First-principles data

r2SCAN+D4 predicts that a nanosheet of rhombohedral Sb$_{2}$Te$_{3}$ (#166) (2 layers thick) has an E$_{vac}$ − E$_{CBM}$ of 4.2 eV. LAK gives a thortveitite-type Cd$_{2}$As$_{2}$O$_{7}$(110) slab (16.4 Å thick film) an E$_{vac}$ − E$_{CBM}$ of 5.1 eV. revPBE+D3(BJ) predicts that a rutile GeO$_{2}$(110) slab (6.3 Å thick film) has an E$_{vac}$ − E$_{CBM}$ of 6.0 eV. optB88-vdW predicts that the (110) surface of MgHfN2 (I-42d) (3.4 Å film) has an E$_{vac}$ − E$_{CBM}$ of 2.5 eV.